Formula, Space group, Case, Theory, Remark, Result
TiSnS4, P-3m1, "neutral S monovacancy (site 4 of 4), 36-site supercell", r²SCAN, doubtful, calculated max. energy gap near EF 0.286 eV
ordered Rb0.5Li0.5Cl, Cmcm, "Se replacing Cl (4-fold site), 1 out of 24", TM, doubtful: it includes the strain energy of another functional's geometry, substitution energy 3.20 eV
Mg2GeSiN4, Pmn2_1, -, PET-OMAD-S (machine-learned potential), -, lowest ω_opt(Γ) (< 0 if imaginary) 153.1 1/cm
Co2NiCu2, R-3m, "(10-11)-oriented surface, d_slab = 6.4 Å", r²SCAN, -, surface energy per unit area 2.25 J/m²
Sc2RuSn, P4/mmm, "(110)-oriented surface, d_slab = 6.8 Å", GGA-PBEsol, -, calculated Eg 0.00 eV
Rb2Cd2SSe2, C2/m, "(110)-oriented surface, d_slab = 4.1 Å", HISS, -, calculated minimum direct energy gap 3.308 eV
NbW2Mo, Immm, "(010)-oriented surface, d_slab = 6.7 Å", HSE, -, workfunction 4.78 eV
VCr7, I4/mmm, "(100) surface, 8.0 Å film", vdW-DF2, doubtful: it includes the strain energy of another functional's geometry, surface energy per unit area 2.67 J/m²